Calculated properties

We ran HSE06 on the Ga vacancy-H complex in the near-interface region of Si3N4 on polar faces of Al0.25Ga0.75N (3.2 Å into the Al0.25Ga0.75N from interface 1, the metal face, (0001), of Al0.25Ga0.75N against Si3N4) (remark: one site in one model; shallow levels aren't counted; the defect moves or rebonds away from this site; includes a wider rearrangement of the stack; a broken-symmetry spin state) and found that its stable charge state q at EF = EV (Al0.25Ga0.75N) is 4 e and its q (EF at Al0.25Ga0.75N CBM) is -2 e.